Simulation summary

| crystal | symmetry | case | theory | volume [Å³/atom] |
|---|---|---|---|---|
| CrNiSi₂ | R3, #146 | no spin | DFT (r2SCAN) | 11.4 |
| Ga2HfO3 | P21/c | - | DFT (r2SCAN) | 13.5 |